Calculated properties

crystal, space group, system, functional, minimum Mg/Rh site-exchange energy [eV]
Mg2Rh5GeB2, P4/mbm, elements: Mg and Rh, DFT (r2SCAN), 3.54